First-principles data

crystal & space group & functional & remark & result \\
\hline
tetragonal BiIn3 & I4/mmm & r2SCAN+rVV10 & - & CIELAB lightness L* 91; colour parameter a* 1; CIELAB yellow-blue coordinate b* -1; CIELAB chroma 2 \\
rhombohedral BiLa3Na4S8 & R-3m & r2SCAN+rVV10 & - & number of electrons in occupied 5d states per La atom 1.8; number of electrons in occupied 4f states per La atom 0.2; occupied La 4f band center relative to the valence band maximum -0.92 eV; number of electrons in occupied 6s states per Bi atom 2.0; occupied Bi 6s band center relative to the valence band maximum -9.41 eV; number of electrons in occupied 6p states per Bi atom 2.1 \\
monoclinic SrGeI4 & C2/m & r2SCAN+rVV10 shifted to the HSE06 gap & - & refractive index at 589 nm nearly normal to the bc plane 2.39; refractive index n for 589 nm light polarised at 7° to the c axis 2.43; index of refraction for b-polarized light (589 nm) 2.51 \\
rhombohedral Mn3MgO7 & R-3 & r2SCAN+U & - & magnetic moment 0.82 μB per atom \\
orthorhombic MoW6Ta5 & Immm & r²SCAN & - & imaginary part of the interband dielectric function at 0.5 eV 43; imaginary part of the interband dielectric function at 0.75 eV 30; imaginary part of the interband dielectric function at 1 eV 24; imaginary part of the interband dielectric function at 1.25 eV 23; imaginary part of the interband dielectric function at 1.5 eV 26; imaginary part of the interband dielectric function at 2 eV 18 \\
Tb7FeI12 & R-3 & r2SCAN+rVV10 & - & bulk/shear modulus ratio 1.52; speed of sound (longitudinal) 2.59 km s⁻¹; shear wave velocity 1.53 km s⁻¹; average speed of sound 1.70 km s⁻¹; Debye temperature 152 K; glass limit of κ_lat 0.29 W/(m·K) \\
orthorhombic ZnHfSi & Pnma & r²SCAN & - & reflectance dip wavelength 410 nm; minimum reflectance of the dip 47 % \\
orthorhombic IrRuNiTi & Pmmm & r²SCAN & - & mean Bader basin volume V_Bader of Ti 8.5 Å^3; mean Bader basin volume V_Bader of Ni 11.3 Å^3; mean Bader basin volume V_Bader of Ru 15.3 Å^3; mean Bader basin volume V_Bader of Ir 17.8 Å^3 \\
trigonal SnInPmBr6 & P-31c & r2SCAN+rVV10 & 4f levels left out & energy above the hull (EAH) 61 meV/atom; calculated density 4.30 g/cm^3; SOC-corrected formation energy -1.343 eV atom⁻¹ \\
Mn2VGa & Fm-3m & r²SCAN & - & Mn 3d projected DOS at the Fermi level (states/eV per Mn atom) 0.45; V 3d projected DOS at the Fermi level (states/eV per V atom) 0.47; Ga 4s projected DOS at the Fermi level (states/eV per Ga atom) 0.042; Ga 4p projected DOS at the Fermi level (states/eV per Ga atom) 0.29 \\
hexagonal AlZn2Ni6 & P-62m & r²SCAN & - & unscreened Drude plasma energy 5.03 eV; minimum unscreened plasma energy over polarizations 4.36 eV; ħω of the lowest plasmon 14.76 eV; localised surface plasmon Q factor (−ε_1/ε_2) for 633 nm light 0.49; solar absorptance at zero transmittance 34 %; daylight transmission at 10 nm thickness 29 % \\
tetragonal In3Y2Ca & P4/mmm & r²SCAN & - & number of electrons in occupied 4d states per Y atom 2.1; mean energy of the filled yttrium 4d states measured from the Fermi level -2.02 eV; number of electrons in occupied 5s states per In atom 1.3; mean energy of the filled indium 5s states measured from the Fermi level -5.71 eV; number of electrons in occupied 5p states per In atom 2.4; mean energy of the filled indium 5p states measured from the Fermi level -2.02 eV \\